Computed values

[r2SCAN+rVV10] (11-21) hexagonal Ti3Ru3AsP2 surface in P-6, #174: surface energy σ = 1.87 J/m²
[PBEsol] Mg2Rh3Sb in R-3m, (02-21) surface: surface energy σ = 1.36 J/m²
[r2SCAN+rVV10] (110) monoclinic Tl5SrTiTaSe8 surface in P2, #3, another termination: surface energy σ = 0.33 J/m²
[r2SCAN] (0001) rhombohedral Sc3GaZr3O12 surface in R3, #146: surface energy σ = 1.12 J/m²
[r2SCAN] (11-20) trigonal Be10O7N2 surface in P3m1, #156: surface energy σ = 1.75 J/m²
[r2SCAN] monoclinic sodium dimolybdate (Na2Mo2O7) in C2/m, #12, (111) slab: surface energy σ = 0.31 J/m²
[r2SCAN] (102) monoclinic LaAgTi2O6 surface in Pc, #7: surface energy σ = 1.09 J/m²
[r2SCAN+rVV10] (100) monoclinic GeSbSe surface in C2/m, #12: surface energy σ = 0.19 J/m²
[r2SCAN] tetragonal PZT 50/50 (Pb2ZrTiO6) in P4mm, #99, (211) slab: surface energy σ = 0.96 J/m²
[r2SCAN] Sc4InGe3O4 in P-4m2, (103) surface: surface energy σ = 0.83 J/m²
[r2SCAN+rVV10] SiSF8 in R3m, (10-11) surface: surface energy σ = 0.18 J/m²
[r2SCAN+U] (11-24) trigonal CrHfAsO6 surface in P-31c, #163: surface energy σ = 1.43 J/m²
[r2SCAN] (012) orthorhombic Co2Fe4TeSe5 surface in Pmm2, #25: surface energy σ = 0.19 J/m²
[r2SCAN] (0001) rhombohedral Pb2Ce2N2Se3 surface in R-3m, #166 (remark: may be polar): surface energy σ = 1.12 J/m²
[r2SCAN+rVV10] (10-1) triclinic Cs4Te2Se3S surface in P1, #1: surface energy σ = 0.28 J/m²
[r2SCAN] (110) tetragonal Cu2Zn2SiS2Cl2 surface in I-4m2, #119: surface energy σ = 0.27 J/m²